| Compound | Space group | System | Method | Remark | Result |
|---|---|---|---|---|---|
| MgPd5Zn2 | I4/mmm | - | BEEF-vdW | - | average DOS within approximately ±0.2 eV of the Fermi level 0.215 states/eV per atom |
| CoGa4Al | I4/mcm | neutral antisite aluminum on the gallium sublattice (AlGa), cell size N_atoms = 24 | PBEsol | - | average DOS within approximately ±0.4 eV of the Fermi level 0.402 states/eV per atom |
| Sc2FePt | Fm-3m | substitutional aluminum on the iron site (AlFe), 1 out of 8 | PBEsol+DMFT | - | largest paramagnetic-state d-shell local moment at long times 0.501 μ_B; largest instantaneous d-shell moment m_inst 1.744 μ_B |
| RbK2Bi | Fm-3m | - | PBEsol | - | cell length a 8.618 Å |
| Ti3Ta4SiC4 | P3m1 | substitutional hafnium on the tantalum site (HfTa) (site 1 of 4), 1 out of 16 | HSE06 | doubtful: it includes the strain energy of another functional's geometry | energy of substitution -0.54 eV |
| orthorhombic dysprosium aluminate | - | (001) slab, film thickness 10.3 Å | PBEsol | doubtful | IP 4.73 eV |
| TiRuGe | Pnma | neutral antisite ruthenium on the titanium sublattice (RuTi), 24-site supercell, all Δμ = 0 relative to the elemental phases | PBEsol | - | defect formation energy 1.35 eV |
| Pd5CuIn4 | P4/mmm | (110) slab, film thickness 4.5 Å | HSE06 | - | average DOS within approximately ±0.2 eV of the Fermi level 0.419 states/eV per atom |
| La3RuTe | C2/m | (010) slab, film thickness 8.6 Å | r2SCAN | - | surface formation energy 0.76 J/m^2 |
| Pb7S3Se4 | C2/m | (110) slab, film thickness 8.3 Å | r²SCAN+rVV10 | - | electron affinity 3.70 eV |
| IrNi2 | I4/mmm | (001) surface, 5.1 Å film | rVV10 | doubtful: it includes the strain energy of another functional's geometry | surface formation energy 2.42 J/m^2 |
| D019 WCo3 | P63/mmc | Al substituting for W, 1 in 6 | PBEsol | - | average DOS within approximately ±0.4 eV of the Fermi level 0.976 states/eV per atom; total magnetic moment per cell 0.000 μ_B; largest atomic spin magnetic moment 0.000 μ_B |
| fct CoPt | - | substitutional bismuth on the platinum site (BiPt), 1 out of 16 | r²SCAN+rVV10 | - | average DOS within approximately ±0.4 eV of the Fermi level 0.754 states/eV per atom; spin polarization near the Fermi level -64.49 %; total magnetic moment per cell 38.01 μ_B; largest atomic spin magnetic moment 2.174 μ_B |
| IrRh2Ni2Al5 | R3m | - | N12 | doubtful: it includes the strain energy of another functional's geometry | enthalpy of formation -0.89 eV per atom |
| Sr10Si10O | C2/m | Ca substituting for Sr (14-fold site), 1 in 20 | HSE06 | - | energy of substitution -0.47 eV |
| RbAlPH | P6_3mc | (11-20) slab, film thickness 9.9 Å | WC | doubtful: it includes the strain energy of another functional's geometry | surface formation energy 0.57 J/m^2 |
| RhCo2Pt | P4/mmm | - | r2SCAN | - | average DOS within approximately ±0.4 eV of the Fermi level 0.847 states/eV per atom; spin polarization near the Fermi level -55.18 %; largest atomic spin magnetic moment 2.197 μ_B |
| Al4S4TeSe | Cm | - | r²SCAN+D3(BJ) | - | conduction-band effective mass 0.69 m₀ |
| Ca2Pd3Si | R-3m | substitutional arsenic on the silicon site (AsSi), 1 out of 4 | MS-PBEl | - | average DOS within approximately ±0.4 eV of the Fermi level 0.363 states/eV per atom |
| Na2AgCl3 | I4/mmm | - | WC | doubtful: it includes the strain energy of another functional's geometry | enthalpy of formation -1.35 eV per atom |
| La8AsTe4S3 | R-3m | substitutional oxygen on the sulfur site (OS), 1 out of 6 | HSE06 | - | average DOS within approximately ±0.4 eV of the Fermi level 0.323 states/eV per atom |
| La5Ru2Zn | Fmmm | neutral ruthenium-site vacancy (VRu), cell size N_atoms = 32 | r2SCAN | - | average DOS within approximately ±0.4 eV of the Fermi level 0.994 states/eV per atom |
| MgCd2Se3 | C2/m | (100) slab, film thickness 11.8 Å | LDA | - | electron affinity 4.61 eV |
| LaRhAsF | P4/nmm | (101) slab, film thickness 10.9 Å | r2SCAN | - | surface formation energy 0.97 J/m^2 |
| aluminium vanadate | C2/m | (001) slab, film thickness 6.0 Å | r2SCAN | - | surface formation energy 0.59 J/m^2 |
| Ba2ZnAsBi | P2_1/m | - | LDA | doubtful: it includes the strain energy of another functional's geometry | enthalpy of formation -0.84 eV per atom |
| CaLa2As2 | P4/mbm | - | OFR2 | - | calculated band gap Eg 0.00 eV |
| strontium tellurate | C2/c | (001) slab, film thickness 6.2 Å | PBEsol | - | avg. NN distance rNN 1.996 Å; slab thickness between the outermost nuclei 6.333 Å; minimum distance between any two atoms 1.845 Å |
| Fe4PdNi7 | P-1 | neutral nickel-site vacancy (VNi) (site 1 of 4), 24-site supercell, all Δμ = 0 relative to the elemental phases | r2SCAN | - | defect formation energy 1.53 eV |
| YTlP2Se6 | P2_1 | neutral antisite phosphorus on the selenium sublattice (PSe) (site 6 of 6), 40-site supercell, all Δμ = 0 relative to the elemental phases | PET-OMAD-S (machine-learned potential) | - | defect formation energy 1.47 eV |
| Ti3Zn3N | Fd-3m | substitutional molybdenum on the titanium site (MoTi), 1 out of 12 | PET-OMat-S (machine-learned potential) | - | energy of substitution 0.91 eV |
| Sc4AgZnGa2 | R-3m | substitutional titanium on the scandium site (TiSc) (8-fold site), 1 out of 16 | PBEsol | doubtful | total magnetic moment per cell 1.605 μ_B |